Formula, Symmetry, Method, Net moment [μB per atom]
LiAg3O2, "Ibam, orthorhombic", r²SCAN+rVV10, 0.00
LaCrS3, Cmcm, DFT (r2SCAN), 0.60